Simulation summary

Calculations on a wurtzite AlN(0001) film sandwiched between Si-terminated NiSi₂(111) electrodes under short-circuit conditions (8 cation planes thick, fluorite-type NiSi2 strained to fit the film, abrupt single-domain model, at the interface that the polarization points away from) with r2SCAN+rVV10 (remark: not checked against measurements; the electrode is strained by up to 5.8%; an electrode reconstructed) yield an areal density of Al(film)–Si(electrode) contacts of 9.0 per nm², a minimum d(Al–Si) across the interface (film Al, electrode Si) of 2.71 Å and an average Al–Si contact length (Al in the film, Si in the electrode) of 2.74 Å.